DFT results

AlPbGeH (space group No. 156) ([0001] axis strained uniaxially by +1.5%) was studied in PBEsol, where its D(E) averaged from about 0.2 eV below to about 0.2 eV above E_F equals 0.122 states/eV per atom, its strain energy equals 0.594 meV per atom and its σ (uniaxial, tension positive) equals 0.609 GPa.